Simulation summary

Ni4HfMg3 in P4/mmm, tetragonal, (110) slab, 10.9-Å-thick slab / r2SCAN / γ_surf 1.47 J/m2
V2NbC in Cmcm, orthorhombic, (010) slab, 4.4-Å-thick slab / PET-OMAD-S (machine-learned potential) / γ_surf 2.70 J/m2
Cs2Cd2OSe2 in C2/m, (010) surface, 8.7 Å film / r²SCAN+D4 / γ_surf 0.47 J/m2
LaAgGa2Al in I-4m2, (100) surface, 6.4 Å film / SG4 / γ_surf 1.40 J/m2
SnLiCsCl6 in P312, trigonal, (11-20) slab, 6.5-Å-thick slab / MACE-MPA-0+D3(BJ) (machine-learned potential) / γ_surf 0.16 J/m2
2H-YCuO2 in P63/mmc, (11-20) surface, 8.8 Å film / PBEsol / γ_surf 1.07 J/m2
Rh5Hf4Sc in P4/mmm, tetragonal, (110) slab, 6.9-Å-thick slab / LDA (remark: doubtful: it includes the strain energy of another functional's geometry) / γ_surf 2.02 J/m2
NiTaSi in Pnma, orthorhombic, (100) slab, 9.2-Å-thick slab / MACE-MPA-0 (machine-learned potential) / γ_surf 2.98 J/m2
CaB2C2 in I4/mcm, (100) surface, 5.3 Å film / PET-OMAD-S (machine-learned potential) / γ_surf 2.77 J/m2
Zn2Ca2SiGe in P-6m2, hexagonal, (11-20) slab, 4.2-Å-thick slab / PBEsol / γ_surf 1.11 J/m2
K2PdS2 in Pbam, (100) surface, 13.6 Å film / PET-OMAD-S (machine-learned potential) / γ_surf 0.52 J/m2
AuHfN in R-3m, rhombohedral, (10-11) slab, 12.1-Å-thick slab / PBEsol (remark: doubtful: the cells may differ in a second way, such as a distortion that only some of them made, so their differences needn't come from the stated change) / γ_surf 1.35 J/m2
calcium orthostannate in Pbam, orthorhombic, (100) slab, 11.5-Å-thick slab / PBEsol / γ_surf 1.60 J/m2
GdScGe in I4/mmm, (100) surface, 8.4 Å film / MACE-MPA-0 (machine-learned potential) / γ_surf 1.09 J/m2
Hf2Ta3 in C2/m, (001) surface, 11.6 Å film / PBEsol / γ_surf 2.30 J/m2
Cu6Pt2Mn in C2/m, monoclinic, (100) slab, 21.0-Å-thick slab / BEEF-vdW (remark: not the ground state; doubtful: it includes the strain energy of another functional's geometry) / γ_surf 1.55 J/m2